DFT results

Compound & Space group & Case & Theory & Remark & Result \\
\hline
gaseous InAsC12H28 in the saturated vapor over solid In2(C8H18As)2(Et)4 (C8H18As has SMILES CC(C)(C)[As-]C(C)(C)C) & - & molecular crystal in the P2/c structure, primitive cell of 2 formula units & PBE0-D4//rev-vdW-DF2 & the same calculation in rev-vdW-DF2 missed its lab check on differences between like compounds; melting and decomposition are ignored; this method overstates metal-organics' vapor pressures, on average over tenfold & mole fraction (at the temperature where the vapor pressure is 1 Torr) 2.1e-05 \\
MgO & - & interstitial He (He$_{\mathrm{i}}$) diffusion, path: the lowest for long-range travel, charge 0 & DFT-PBEsol & not checked against measurements & lowest principal value of the saddle's elastic dipole less the ground state's orientation average (positive if it expands the crystal) -5.6 eV; middle principal value of the saddle's elastic dipole less the ground state's orientation average (positive if it expands the crystal) 4.2 eV; highest principal value of the saddle's elastic dipole less the ground state's orientation average (positive if it expands the crystal) 11.2 eV \\
Y in place of Hf at the (100) twin boundary in m-HfO$_{2}$ & - & charge state q = -1, one solute per 1.10 nm² of boundary & DD-PBE0 & not checked against measurements; no finite-size charge correction & segregation energy from a substitutional site in bulk HfO2 (negative if bound) (most stable site) -0.07 eV \\
the gas-phase dissociative ionization e⁻ + Fe(CO)3(PF3) → Fe(CO)2(PF3)⁺ + CO + 2 e⁻ & - & - & ωB97M-V//ωB97X-D3(BJ) & not checked against measurements; far from the other functionals; a ground state's spin is unsure & thermochemical threshold energy at 0 K 8.01 eV \\
free-standing (100) slab of polar orthorhombic (Pca21) Hf$_{0.5}$Zr$_{0.5}$O$_{2}$ with 6 cation layers & - & spontaneous polarization along c, Hf and Zr ordered in alternate planes, 1 × (3 O substituted by 2 N) on both faces per 26 Å² & LDA on r2SCAN+rVV10 geometries & not checked against measurements & vacuum level at the polarization's positive face minus that at its negative face -0.13 eV \\
atomic N adsorbed on InP(100)-(2×2), ending in P dimers with one H each & - & coverage 0.72 per nm², reacted: NH (with H from the surface, on In and P) & RPBE-D3//r2SCAN+rVV10 & not checked against measurements; other products may be lower & reactive adsorption energy from the gas (negative if exothermic) -4.17 eV \\
reaction Ti(N(CH3)2)3(Cp)* → Ti(N(CH3)2)3* + (Cp)* on Si/Ti-terminated C54-TiSi2(131) (axes a < b < c) & - & - & r2SCAN+rVV10//rev-vdW-DF2 & the same calculation in rev-vdW-DF2 missed its lab check & energy of the transition state relative to the gas-phase reactant -1.95 eV \\
zinc-blende GaP & F-43m & Mg on Ga's site next to a vacancy of Ga, charge -2 & DFT-r2SCAN & - & Bader charge of P (one atom 1.5 Å from the defect's centre) -0.69 e; Bader charge of P (mean over 2 atoms 2.8 Å from the defect's centre) -0.73 e; Bader charge of P (mean over 2 atoms 3.2 Å from the defect's centre) -1.06 e; Bader charge of Ga (mean over 2 atoms 3.3 Å from the defect's centre) 0.75 e; Bader charge of Ga (mean over 2 atoms 3.4 Å from the defect's centre) 0.78 e; Bader charge of P (one atom 3.4 Å from the defect's centre) -0.51 e \\
interstitial H near the interface of SiO2 on relaxed Si0.25Ge0.75(001) & - & 1.5 Å from interface 2 in a-SiO$_{2}$, bonded to 1 O for q = +1 and to 1 Si for q = -1 & DFT-HSE06 & one site in one model; the H stays a proton, with its electrons on the stack's own atoms; this method missed its lab check & transition level above valence band of Si0.25Ge0.75 (+1/0) 0.34 eV; transition level below conduction band of Si0.25Ge0.75 (+1/0) 0.49 eV; transition level above valence band of amorphous SiO2 (+1/0) 4.72 eV; transition level below conduction band of amorphous SiO2 (+1/0) 2.75 eV \\
α-SnO & P4/nmm & K dopant on a Sn site next to a H interstitial (K$_{\mathrm{Sn}}$–H$_{\mathrm{i}}$), charge 0, atom: K with 4 O at 2.60 to 2.79 Å, part of the defect & r2SCAN ΔSCF & such values missed their lab check, which had only other elements & core-level K 2p binding-energy shift (relative to K on Sn's site at charge -1) 0.48 eV; initial-state part of the K 2p shift (relative to K on Sn's site at charge -1) 0.42 eV; final-state (screening) part of the K 2p shift (relative to K on Sn's site at charge -1) 0.06 eV \\
rhombohedral LaAlO$_{3}$ & R-3c & missing Al atom next to a H interstitial (V$_{\mathrm{Al}}$–H$_{\mathrm{i}}$), charge -2, C1 symmetry, local vibrational mode: the only one, mainly a stretch of O-H & DFT-r2SCAN & the structure changed as it relaxed & anharmonic fundamental wavenumber (along this mode alone) 3284 cm-1; anharmonic first-overtone wavenumber 6358 cm-1; anharmonic fundamental wavenumber (with D in place of H) 2433 cm-1; anharmonic H/D wavenumber ratio 1.350; anharmonic change of the wavenumber (from the harmonic one) -5.8 % \\
clean β-Si$_{3}$N$_{4}$(0001) surface & - & surface N atom (bonded to H and 2 Si; 0.3 Å below the adsorbate-free surface's top heavy atom) beside reacted HfCp(NMe2)3 (split into C11H22HfN3 (on N and Si) and H (on N)), at a coverage of 0.67/nm² & PBEsol ΔSCF on r2SCAN+rVV10 geometries & its lab check passed, but had no case like this; the surface is metastable, as it has a lower form; other products may be lower & core-level N 1s binding energy (from the vacuum level of the adsorbate-free surface, calibrated to one measured line) 404.45 eV; core-level N 1s binding-energy shift (relative to the substrate's own line) 1.64 eV \\